According to HSE06 hybrid DFT, the (110) surface of tetragonal WMn$_{2}$Ga in P4/mmm, #123 (thickness t = 8.4 Å) has a magnetic moment of 1.37 μB/atom.
At the rigid-ion Morse (force field) level, the (001) surface of monoclinic ordered Mg$_{0.5}$Zn$_{0.5}$SiO$_{3}$ in C2/c, #15 (thickness t = 7.4 Å) shows a surface energy of 1.69 J/m2.
According to HSE06 hybrid DFT, trigonal PdAuSnBi in P3m1, #156 (remark: doubtful: it includes the strain energy of another functional's geometry) has a formation energy of -0.31 eV/atom.
At the HSE06 hybrid DFT level, a S-on-P substitution in monoclinic Cd$_{3}$PCl$_{3}$ in Pm, #6 (1 out of 4) (remark: doubtful: it includes the strain energy of another functional's geometry) shows a substitution energy of 0.19 eV.
According to GGA-PBEsol, monoclinic Cs$_{2}$AgCoI$_{4}$Cl$_{2}$ in C2/m, #12 (remark: doubtful) has a hole mass (harmonic mean over directions) of 1.775 m_e.
According to HSE06 hybrid DFT, a film with its surfaces parallel to the (110) planes of Cs$_{2}$LiFeCl$_{6}$ (roughly 14 Å in thickness, outermost Cl sites occupied by F) has an electron affinity of 4.43 eV.
At the PBEsol+DMFT level, a film with its surfaces parallel to the (100) planes of CsVS$_{3}$ (~10 Å thick, indexed on the ordered crystal's axes, outermost S replaced by Se) shows a largest lasting moment of a d shell in the paramagnet of 0.602 μB and a largest instantaneous moment of a d shell of 1.843 μB.
At the HISS level, the (110) surface of tetragonal NiAsO$_{4}$ in I4$_{1}$md, #109 (thickness t = 13.2 Å) shows a largest spin moment on one atom of 1.132 μB.